DFT results

r²SCAN+U run on CuZn2TeO6 [P21/c] finished: unsigned on-site spin magnetic moment (Cu, w/ SOC) = 0.70 Bohr magnetons
r²SCAN+rVV10 run on Tl2Np2HfS6 [C2/m] finished: unsigned on-site spin magnetic moment (Np, w/ SOC) = 3.41 Bohr magnetons
r²SCAN+rVV10 run on TlAg2OsCl8 [P-1] finished: unsigned on-site spin magnetic moment (Os, w/ SOC) = 1.28 Bohr magnetons
r²SCAN+U run on Na2SrUF8 [I-4m2] finished: unsigned on-site spin magnetic moment (U, w/ SOC) = 1.61 Bohr magnetons, net spin moment with SOC = 1.90 μB per formula unit
r2SCAN meta-GGA run on ZrAu [P4/mmm] finished: unsigned on-site spin magnetic moment (Zr, w/ SOC) = 0.44 Bohr magnetons
r2SCAN meta-GGA run on La4Co2Sn5 [C2/m] finished: unsigned on-site spin magnetic moment (Co, w/ SOC) = 1.67 Bohr magnetons
r2SCAN meta-GGA run on LiNp5S8 [P1] finished: unsigned on-site spin magnetic moment (Np, w/ SOC) = 3.53 Bohr magnetons, net spin moment with SOC = 19.37 μB per formula unit
r²SCAN+U run on Ra2UTiO6 [I4/mmm] finished: unsigned on-site spin magnetic moment (U, w/ SOC) = 0.83 Bohr magnetons, unsigned on-site spin magnetic moment (Ti, w/ SOC) = 0.68 Bohr magnetons
r²SCAN+U run on KNiIrF6 [Imma] finished: unsigned on-site spin magnetic moment (Ni, w/ SOC) = 1.73 Bohr magnetons
r2SCAN meta-GGA run on MnCu4Sn [F-43m] finished: unsigned on-site spin magnetic moment (Mn, w/ SOC) = 4.23 Bohr magnetons
r²SCAN+U+rVV10 run on Ti2IBr3 [Pmn21] finished: unsigned on-site spin magnetic moment (Ti, w/ SOC) = 1.62 Bohr magnetons
r2SCAN meta-GGA run on Rb3CmV2O8 [P-3m1] finished: size of the spin moment μ_S per curium atom with spin-orbit interaction included = 6.18 Bohr magnetons
r2SCAN meta-GGA run on Rb2NpRu3O12 [P2] finished: unsigned on-site spin magnetic moment (Np, w/ SOC) = 0.92 Bohr magnetons, net spin moment with SOC = 0.82 μB per formula unit
r2SCAN meta-GGA run on Fe2Rh5Pt [I4/mmm] finished: unsigned on-site spin magnetic moment (Fe, w/ SOC) = 3.40 Bohr magnetons, unsigned on-site spin magnetic moment (Rh, w/ SOC) = 0.35 Bohr magnetons, unsigned on-site spin magnetic moment (Pt, w/ SOC) = 0.16 Bohr magnetons, net spin moment with SOC = 8.33 μB per formula unit
r2SCAN meta-GGA run on Zn2MnWN4 [I-42m] finished: unsigned on-site spin magnetic moment (Mn, w/ SOC) = 3.84 Bohr magnetons
r2SCAN meta-GGA run on MnPt8 [Immm] finished: unsigned on-site spin magnetic moment (Mn, w/ SOC) = 4.04 Bohr magnetons
r2SCAN meta-GGA run on Sr2InIrO6 [Fm-3m] finished: unsigned on-site spin magnetic moment (Ir, w/ SOC) = 0.69 Bohr magnetons, net spin moment with SOC = 1.63 μB per formula unit
r²SCAN+rVV10 run on Ce3Pd3Bi4 [I-43d] finished: unsigned on-site spin magnetic moment (Ce, w/ SOC) = 0.86 Bohr magnetons, net spin moment with SOC = 0.79 μB per formula unit
r²SCAN+U+rVV10 run on Tl2CrCl6 [Fm-3m] finished: unsigned on-site spin magnetic moment (Cr, w/ SOC) = 2.45 Bohr magnetons, net spin moment with SOC = 2.00 μB per formula unit
r²SCAN+U run on Cs2Cu2IrO6 [R-3m] finished: unsigned on-site spin magnetic moment (Cu, w/ SOC) = 0.24 Bohr magnetons
r²SCAN+U run on Li2PuO4 [Pnma] finished: unsigned on-site spin magnetic moment (Pu, w/ SOC) = 1.73 Bohr magnetons, net spin moment with SOC = 1.89 μB per formula unit
r2SCAN meta-GGA run on MnAu5Al [P4/mmm] finished: unsigned on-site spin magnetic moment (Mn, w/ SOC) = 4.41 Bohr magnetons
r2SCAN meta-GGA run on Sr2NpHfO6 [C2/m] finished: unsigned on-site spin magnetic moment (Np, w/ SOC) = 2.45 Bohr magnetons
r2SCAN meta-GGA run on TiTaIrPt [I-4m2] finished: unsigned on-site spin magnetic moment (Ti, w/ SOC) = 0.36 Bohr magnetons